non-crystalline Ga-Zn oxide of metal composition Ga:Zn = 1:1, Ga atom (with a share of the trapped electrons; neighbours O at 1.89, 1.89 and 1.90 Å; nearest metal Zn at 2.51 Å; 3.22 Å from the defect) at interstitial H (charge -1; as a hydroxyl; nearest metals Zn at 2.5 Å, Ga at 2.5 Å, Zn at 2.5 Å, Ga at 2.6 Å and Ga at 3.0 Å) / HSE06 ΔSCF on r²SCAN geometries (remark: not checked against measurements; a learned potential made the glass; metals trap two of the electrons; includes a lasting rearrangement of the glass; without the cell's charged background, about 0.2 eV higher per unit of positive charge) / gallium 2p core-level binding energy minus its mean value in the film without defects -1.05 eV